germanium dangling bond back-bonded to three germanium atoms near the interface of Al2O3 with Ge(001), 0.7 Å into the Ge from interface 1, the upper (001) face of Ge against Al2O3, total charge 0, reaction: Ge-H + H′2 → Ge-H′ + HH′ by HSE06 (remark: one path at one site in one model; an end point may not be fully relaxed; more than one step, with one saddle converged; HSE06 and r2SCAN have different tops; not checked against measurements) → saddle-point energy measured from the neutral passivated site and a gas-phase H2 molecule at infinite separation 0.41 eV